Computed values

Within CCSD(T)//ωB97X-D3(BJ), gaseous CFClBr2 (name: dibromochlorofluoromethane) (remark: not checked against measurements) is found to have an adiabatic IE with rearrangement upon ionization of 10.45 eV, a vertical electron affinity (VEA) of 0.10 eV, an electron affinity (adiabatic) of 1.26 eV and a vertical detachment energy of the anion of 2.70 eV.
gaseous CH2 (name: methylene) was studied in PBE0-D3(BJ)//ωB97X-D3(BJ), where its adiabatic IE equals 10.48 eV.